Simulation summary

* RaGdF5 (C2/c, #15): r2SCAN site moments (Gd) 6.87 μB
* Cs3Hg2NiF9 (P-3m1, #164): r2SCAN+U energy of formation -2.35 eV per atom
* Sc5ZrIn4 (P4/mmm, #123): r2SCAN magnetisation 0.019 T, spin polarisation at Fermi level 1 %
* Mn6FePt (P4/mmm): r2SCAN mean Bader basin volume (Mn) 12.7 Å³, mean Bader basin volume (Fe) 14.6 Å³, mean Bader basin volume (Pt) 21.3 Å³
* Sr2Ca(PO4)2 (R-3m, #166): HSE06 computed band gap 7.41 eV
* MgPd3Au4 (C222): r2SCAN mean interband ε2 from 800 to 2500 nm 30
* Zn(C2NF3)2(AsF6)2 (P21/c, #14): r2SCAN+rVV10 elastic constant (C46) 1.9 GPa
* Nb3C (Pmmn): r2SCAN elastic constant (C44) 83.9 GPa, elastic constant (C55) 70.9 GPa, elastic constant (C66) 95.7 GPa